First-principles data

Formula	Symmetry	System	Theory	Result
MgYCu₄	F-43m	Pt at the Cu position, 1 in every 16 substituted	HSE06	electronic DOS in a window of about ±0.4 eV centered on the Fermi energy 0.383 states/eV per atom
Y₃Sc₂Sb₃	P6₃/mcm	-	GGA-PBEsol	electronic DOS in a window of about ±0.4 eV centered on the Fermi energy 0.819 states/eV per atom; G_VRH 45.63 GPa; Hill-averaged Young's modulus 114.1 GPa; second-order elastic constant C11 147.9 GPa; second-order elastic constant C12 64.67 GPa; second-order elastic constant C13 28.42 GPa
Nb₄Ir₃Rh	Pmmm	-	r2SCAN+SOC	electronic DOS in a window of about ±0.4 eV centered on the Fermi energy 0.804 states/eV per atom
VMoO₅	P4/n	Br at the O position (2-fold site), 1 in every 20 substituted	LDA	electronic DOS in a window of about ±0.4 eV centered on the Fermi energy 0.366 states/eV per atom; degree of spin polarisation around EF 7.41 %; cell spin magnetic moment 0.980 μB; maximum atom-resolved spin moment 0.869 μB